{"compound": "the aqueous equilibrium [NbO(OH)3(H2O)2] + C2H2O4 ⇌ [NbO(C2O4)(OH)(H2O)2] + 2 H2O", "system": "ligand, in any protonation state: oxalate", "method": "r2SCAN-D4/SMD//B3LYP-D4 with 12 explicit outer waters", "remark": "not checked against measurements, and ωB97M-V/SMD's mean absolute error on binding constants is 1.8 log units", "logarithm of the equilibrium constant (log_10 K) at 25 °C": 7.5}